Calculated properties

With rev-vdW-DF2, we obtain for *AlFI2 → *AlFI + *I on Ni2Al3(10-11) (Al-terminated) (remark: this method puts whole depositions too far uphill) a ΔE of reaction with adsorbates at infinite separation of -0.06 eV.
With optB88-vdW//rev-vdW-DF2, we obtain for CH3OH* → CH3* + OH* on CH2CHCH2-precovered Ir(211) (1.8 CH2CHCH2/nm²) (1.09 nm² cell) (remark: not checked against measurements) a ΔE of reaction with adsorbates at infinite separation of -1.03 eV.